Crystal & Symmetry & Theory & Theoretical band gap [eV] \\
\hline
K2 O6 Sb1 Ta1 & Fm-3m & DFT-r2SCAN & 3.36 \\
Al2 Ge1 O5 & I4$_1$/amd & DFT-HSE06 & 5.87 \\
La2 O13 Ti5 & C2 & DFT-HSE06 & 3.44 \\
Hg1 O5 P1 Rb3 & Cm & DFT-r2SCAN & 3.04 \\